DFT results

* AcCu intermetallic (Pnma): r²SCAN average volume per atom 27.7 Å³ per atom
* ZrIr2 intermetallic (Fd-3m), compare: structure: PBEsol against the same structure PBEsol energy relative to the lower-energy structure in its trial report 108 meV per atom